DFT results

rhombohedral Cd5SeTe4 (space group R3m, No. 160)
functional: AM05
electron band mass: 0.06 mₑ

orthorhombic Hf3VO8 (space group Cmmm, No. 65)
functional: GGA-PBEsol
V/N: 10.1 A^3/atom

rhombohedral CdZnSn2O6 (space group R3, No. 146), ε_biax = -1.5% in the (10-10) plane
functional: LDA
V/N: 11.6 A^3/atom

orthorhombic sodium tantalum oxide (space group Cmcm, No. 63)
functional: PW91
calculated energy band gap: 4.02 eV
measured: NaTaO3 (phase not stated): band gap 4.0 eV (powder, NiO-loaded photocatalyst)

hexagonal Fe5Ni (space group P-6m2, No. 187), constrained to the Ru5Ni lattice
functional: GGA-PBEsol
DOS within ~0.2 eV of EF: 1.463 states/eV per atom
DOS spin polarization near EF: -75.90 %
largest atomic spin magnetic moment: 2.730 μB

orthorhombic Ga4PAs3 (space group Amm2, No. 38)
functional: PET-OMat-S (machine-learned potential)
E_form: -0.35 eV atom⁻¹

rhombohedral Ga3AlO6 (space group R3, No. 146)
functional: MACE-MPA-0 (machine-learned potential)
bulk modulus B: 211 GPa

cubic PbTaSbO6 (space group F-43m, No. 216)
functional: LAK
E_form: -2.21 eV atom⁻¹

Ta3TiC4 (space group Pm-3m)
functional: GGA-PBE
V/N: 11.0 A^3/atom

trigonal Pb2CGe (space group P3m1, No. 156)
functional: GGA-PBEsol
V/N: 24.4 A^3/atom

orthorhombic CoNiGeSi (space group Pmm2, No. 25), ε_biax = +2.4% in the (010) plane
functional: GGA-PBEsol
DOS within ~0.2 eV of EF: 0.592 states/eV per atom
Fermi-surface average of vF: 2.834 10⁵ m/s
E_strain: 6.666 meV atom⁻¹
avg. in-plane stress (+ = tension): 2.994 GPa

trigonal Nb3MoS7Se (space group P3m1, No. 156), ε_biax = +1.5% in the (0001) plane
functional: LDA (VWN)
remark: doubtful
DOS within ~0.4 eV of EF: 0.543 states/eV per atom